Within HSE, the (10$\bar{1}$0) surface plane of K$_2$AgNiBr$_6$ (potassium silver nickel bromide) [R$\bar{3}$, no. 148] (6.3 Å film) is found to have a largest atomic spin magnetic moment of 1.748 Bohr magnetons.

Neutral V$_\text{Ni}$ in Sc-Ni-Cu compound Sc$_4$NiCu$_3$ [P4/mmm, no. 123] (32-atom cell) was studied in vdW-DF3-opt2, where its density of states within about 0.4 eV of the Fermi energy equals 0.819 states/eV per atom.